Simulation summary

amorphous In-Ga-Zn oxide (In:Ga:Zn = 3:1:1), O atom (bonded to 2 In and 1 Ga; 3.77 Å from the defect) at an O vacancy (charge 0; the missing O was bonded to 3 In; nearest metals In at 1.9 Å, In at 1.9 Å, In at 2.0 Å, Ga at 3.5 Å and In at 3.8 Å) by HSE06 on r2SCAN geometries (remark: such values missed their lab check; a learned potential made the glass) => oxygen-17 quadrupolar coupling C_Q 5.57 MHz
the reaction SiH3Br* → SiH3* + Br* on Si-terminated C54-TiSi2(111) precovered with 17.6 Si per nm², 1.36 nm² cell by harmonic transition-state theory on optB88-vdW//rev-vdW-DF2 (remark: the same calculation in rev-vdW-DF2 missed its lab check on clean surfaces' barriers; the surface itself rearranges; the layer rearranges into a lower form than its reference; the layer has a lower arrangement that the search missed; counts from the reactant's rearranged layer; the search may have missed a lower arrangement of the layer) => log10(kf/s⁻¹) at 200 °C 9.1, log10(kf/s⁻¹) at 300 °C 9.5, log10(kf/s⁻¹) at 400 °C 9.8, log10(k_rev/s⁻¹) at 300 °C, per site at unit coverages -6.4
Al3Ni (Pnma), Al vacancy (V_Al), site symmetry 1, multiplicity 8 by PBEsol + dilute-defect thermodynamics with r2SCAN vibrations (remark: the same calculation in r2SCAN missed its lab check on diffusion in compounds) => log10 of the equilibrium defect concentration per lattice site at 400 °C in the stoichiometric crystal -11.2, lg cd at thermal equilibrium, 400 °C, +0.2 at.% Al off stoichiometry, cd per lattice site -12.7, lg cd at thermal equilibrium, 400 °C, +0.2 at.% Ni off stoichiometry, cd per lattice site -10.0
(111) ISF in zb-ZnSe0.5Te0.5 (random alloy), solute atoms not allowed to segregate by r²SCAN (remark: this method missed its lab check) => areal fault energy 20.3 mJ/m²
the reaction Ta((CH3)3CN)(N(CH3)2)3(g) + 2 SiH2I2(g) → TaSi2(s) + CH3C(CH2)CH3(g) + 2 CH3NCH2(g) + 2 HCN(g) + 7/2 H2(g) + 4 HI(g) by CCSD(T) with measured sublimation enthalpies and rev-vdW-DF2's formation energy of the solid => change in enthalpy on reaction, ΔH, at 298 K 7.53 eV
Al(CH3)2ClF* + TiF3* → Ti(CH3)F3* + Al(CH3)ClF* step on the (110) surface of Al3Ti with Al termination by rev-vdW-DF2 (remark: this method missed its lab check; a lower minimum lies just before the saddle) => ETS − EIS, with the reactants adsorbed separately as the initial state 1.17 eV
a-Si3N4 with an areal density of 4.3 per nm² for NH2 and 4.3 per nm² for NH, reaction N-H* + Ru(tmm)(CO)3 → N-Ru(CO)3(tmm·H)* (Ru(tmm)(CO)3 = tricarbonyl(trimethylenemethane)ruthenium) at a full inhibitor layer of 2,2,6,6-tetramethyl-3,5-heptanedione (enol) (bound by Hthd + NH2* → C11H19O2* + NH3; 1.7 per nm²), less one molecule per cell,, slab cell with a surface area of 1.16 nm² by r2SCAN+rVV10 (remark: not checked against measurements; from a constrained structure, not a true saddle; its edge-sharing tetrahedra may be unusually reactive; one patch of a glass that a learned potential made; the reference layer relaxed to a lower form; the slab has a lower form; the true top may be higher) => ΔETS (vs. separated reactants) 0.40 eV, activation energy Ea referenced to the adsorbed state 1.17 eV, increase in TS energy caused by the inhibitor, relative to the uninhibited surface, each at its best site 0.02 eV
Si(100)-(2×1), with one H on each dimer atom, band of the C-C stretch of CH3 bonded to C (mixed with the rock of CH3 bonded to N; rock of CH3 bonded to C; one mode per cell) at the reacting site after the step Si-H* + Hf(NEtMe)4 → Si-NEtMe* + HfH(NEtMe)3, 1.2 nm² cell by GGA-PBEsol (remark: the product may have lower forms) => harmonic normal-mode frequency 901 cm⁻¹
amorphous InGaZnO4, In atom (bonded to 5 O and 1 H; to 6 O without the defect; 1.90 Å from the defect) at an O vacancy holding two H (charge 0; as two H on metals; the missing O was bonded to 3 In and 1 Zn; nearest metals Zn at 1.9 Å, In at 2.2 Å, In at 2.2 Å, In at 2.3 Å and Zn at 3.0 Å) by LAK on r2SCAN geometries (remark: such values missed their lab check, which had only other elements; a learned potential made the glass) => ¹¹⁵In C_Q -139 MHz
4H-SiC, complex formed by a F interstitial defect and a Si vacancy (F_i–V_Si), 4H polytype, charge -2, spin 1/2, on the quasi-cubic site of Si, about Cs symmetry, nucleus: Si with 4 C at 1.83 to 1.90 Å, 1.83 Å from the atom with the most spin by r2SCAN on HSE06 geometries => N↑ − N↓ in the atom's Voronoi cell 0.012 electrons
SrO/BaO superlattice (rock salt, (111) orientation), 1/1 cation-layer stacking, stress-free R-3m structure, apc ≤ bpc ≤ cpc, monodomain, fixed strain, T = 0 K by r2SCAN+rVV10 with PBEsol's Born charges and ε∞ (remark: not checked against measurements) => average static dielectric constant 28.0, ε⊥(ω = 0) normal to the layers 27.2, static dielectric constant ε0 in the a direction 28.0, εb(0) 28.0, static εr along c 28.0
Si(nPr)Cl3 adsorbed on hydroxylated monoclinic HfO2(-111), with 2.3 terminal OH and 2.3 bridging OH per nm², coverage 0.76 per nm², reacted: split into SiC3H7Cl2 (on Hf and O) and Cl (on Hf), 1 Si-Cl bond opened by rev-vdW-DF2//r2SCAN+rVV10 (remark: not checked against measurements; other products may be lower) => reactive adsorption energy E_ads vs. gas-phase adsorbate (more negative = stronger binding) -2.12 eV
gaseous Cr(CO)6, name: hexacarbonylchromium by ωB97M-V without VV10//ωB97X-D3(BJ) => dipole moment 0.00 D
ferroelectric LiTaO3 (R3c), Ni interstitial defect (Ni_i), atoms exchanged with reservoirs of the pure elements by rev-vdW-DF2 with HSE06 band edges (remark: a lower state may be missing; not checked against measurements) => formation energy ΔEf with the Fermi level at the center of the bandgap 1.03 eV, stable charge state q at midgap EF 2 e
reaction of RuF5 with N2H4 to form Ru(NH2NH)F4 and HF in the gas phase by PBE0-D3(BJ)//ωB97X-D3(BJ) (remark: the same calculation in ωB97M-V missed its lab check on activation energies) => enthalpy of activation at 298 K relative to the separated reactants on the quartet path -100.1 kJ mol⁻¹
Hf(OMe)4 adsorbed on bare Mo(110), coverage 0.89 per nm², intact by rev-vdW-DF2 (remark: the same calculation in r2SCAN+rVV10 missed its lab check; counts from the monomer, though the vapour can be largely dimers) => adsorption energy, negative when adsorption is favourable -2.88 eV